hybrid DFT (HSE06) run on In6N3PAs2 in P31m, at 8 GPa finished: DOS within ~0.4 eV of EF = 0.093 states/eV per atom